{"formula": "VHfTaSe₆", "sg": "P3m1, #156", "case": "under biaxial strain of +3% in the (0001) plane, other dimensions fixed", "xc": "PBE+D3(BJ)", "mean distance to the nearest neighbour [Å]": 2.608, "shortest distance from Se to its first shell of neighbours [Å]": 2.540, "longest distance from Se to its first shell of neighbours [Å]": 2.656}